CdS (P63mc, No. 186) / r²SCAN with spin–orbit coupling / intrinsic Seebeck coefficient along the a axis at 900 K: -659 uV/K / undoped thermopower at 900 K with ∇T along c: -720 uV/K
La3Ga5SiO14 (P3, No. 143), holes in the valence band / HSE06 with spin–orbit coupling (remark: The holes are so heavy that they may hop rather than move in bands, which the calculation assumes) / Seebeck coefficient (1e+18 cm⁻³ doping, 900 K): 850 uV/K / Seebeck coefficient (1e+19 cm⁻³ doping, 900 K): 652 uV/K / Seebeck coefficient (1e+20 cm⁻³ doping, 900 K): 453 uV/K / Seebeck coefficient (1e+21 cm⁻³ doping, 900 K): 256 uV/K
Sr3In11 (Immm, No. 71) / DFT-r2SCAN / bulk resistivity at room temperature: 37.0 uOhm cm
CaAg2Te2 (P-3m1, No. 164), conduction-band electrons / HSE06 with spin–orbit coupling / Seebeck coefficient (1e+18 cm⁻³ doping, 900 K): -405 uV/K / Seebeck coefficient (1e+19 cm⁻³ doping, 900 K): -217 uV/K / Seebeck coefficient (1e+20 cm⁻³ doping, 900 K): -86 uV/K